Calculated properties

a-InGaZnO₄ (cooling rate 270 K/ps), Ga atom (bonded to 5 O; to 4 O without the defect; 3.26 Å from the defect) at an O vacancy holding one H (charge +1; as H on metal; the missing O was bonded to 2 In, 1 Ga and 1 Zn; nearest metals In at 2.0 Å, Zn at 2.2 Å, In at 2.8 Å, Ga at 3.3 Å and Ga at 3.5 Å) | DFT-r2SCAN (remark: such values missed their lab check; a learned potential made the glass; includes a lasting rearrangement of the glass) | quadrupole coupling C_Q of ⁷¹Ga -5.3 MHz | field-gradient asymmetry η 0.27
Ga₂O₃ in the amorphous state, Ga atom (bonded to 4 O at 1.80 to 1.85 Å) (the higher in coupling of 2 such), defect-free quenched configuration #4 | LAK on r2SCAN geometries (remark: such values missed their lab check; a learned potential made the glass) | quadrupole coupling C_Q of ⁷¹Ga 9.8 MHz
amorphous In-Ga-Zn-O (In:Ga:Zn = 2:3:1), Ga atom (bonded to 4 O at 1.82 to 1.90 Å) (the lower in coupling of 2 such), defect-free quenched configuration #1 | LAK on r2SCAN geometries (remark: such values missed their lab check; a learned potential made the glass) | quadrupole coupling C_Q of ⁷¹Ga 11.5 MHz
amorphous In-Ga mixed oxide with a molar In-to-Ga ratio of 1:5, Ga atom (bonded to 5 O; 3.92 Å from the defect) at interstitial H (charge -1; as H on metal; nearest metals Ga at 1.6 Å, Ga at 2.0 Å, Ga at 2.4 Å, In at 3.1 Å and Ga at 3.2 Å) | HSE06 on r2SCAN geometries (remark: such values missed their lab check; a learned potential made the glass; usually not the lowest form at this charge) | quadrupole coupling C_Q of ⁷¹Ga -25.0 MHz